Ag₆ZnSn [Pmm2, #25] by DFT (PBEsol) → E_form -0.03 eV atom⁻¹